DFT results

Formula  Symmetry  System  Functional  Remark  Formation energy [eV/atom]
ordered Rb0.5K0.5PbCl3  P4/mmm, #123  -  LDA  -  -1.55
AsBInSb  P3m1, #156  -  PET-MAD-S 1.6 (machine-learned potential)  -  0.12
Nb3SnS8  Imm2  -  r2SCAN+D3(BJ)-ATM  -  -0.96
MoFeB8  C2/m  -  PBE  -  -0.14
SeTeZr  P63mc, #186  -  TPSS  doubtful: it includes the strain energy of another functional's geometry  -1.04
Ca3ZnF8  Cmmm  -  AM05  -  -3.58
InAuSb2  P3m1  -  SevenNet-l3i5 (machine-learned potential)  doubtful: it relaxed to a cell whose proportions differ from the given one's by over 8%  0.00
AgNi2Sn  Pmm2  -  PBEsol  -  -0.03
Mg2ZrTiO6  P4/mmm  -  PBE  -  -2.48
GaInN6Sc4  C2/m, #12  -  PET-OMat-S+D3(BJ) (machine-learned potential)  -  -1.40
ordered Mg0.25Cd0.25Zn0.5S  Pm, #6  -  PET-OMAD-S+D3(BJ) (machine-learned potential)  -  -0.95
MoN2Zr  R-3m, #166  -  PET-OMat-S (machine-learned potential)  -  -1.00
Ba3SnTi2O9  Amm2  -  r2SCAN  -  -3.14
InAlPAs  Pmm2  -  PBEsol  -  -0.34
ordered In0.25Ga0.25Al0.5N  P3m1, #156  -  PET-OMAD-S (machine-learned potential)  -  -0.83
Cd3BN3  P4/mmm  -  PET-OMat-S (machine-learned potential)  -  0.15
Al3As2Sb  Imm2, #44  -  PBEsol  -  -0.32
I2MoP2V  P-6m2, #187  -  r2SCAN+rVV10  -  -0.10
Ba2LaMn2O7  I4/mmm, #139  -  PBE+U  -  -2.81
K2BrI  P4/mmm  -  PBE  -  -1.63
Nd3Mn8Ge4  P63mc  -  PBE  -  -0.30
KNbSe3  R3m, #160  -  LDA  -  -0.79
ordered Mg0.5Zn0.5O  R-3m, #166  -  vdW-DF-cx  -  -2.38
LiBiSe2  P4mm  -  PBE  doubtful: it includes the strain energy of another functional's geometry  -0.63
Ag4Au  R-3m, #166  -  PBEsol  -  -0.02
Nb3S8W  Imm2, #44  -  SCAN  doubtful: it includes the strain energy of another functional's geometry  -1.09
Al3C5Hf3  P63/mmc, #194  -  SevenNet-l3i5 (machine-learned potential)  -  -0.65
GePSe3  P21/c, #14  -  PBE  -  -0.14
ordered Ge0.25Si0.75O2  Fmm2, #42  -  revPBE  doubtful: it includes the strain energy of another functional's geometry  -2.22
MgZn4O5  P63mc  -  r2SCAN  -  -1.92
Al4Ga3P7  R3m, #160  R3m configuration, 14% heteroatomic pairs  LDA  doubtful: it includes the strain energy of another functional's geometry  -0.52
ordered PdPtGe0.5Si1.5  Pm, #6  -  r2SCAN  doubtful: it includes the strain energy of another functional's geometry  -0.57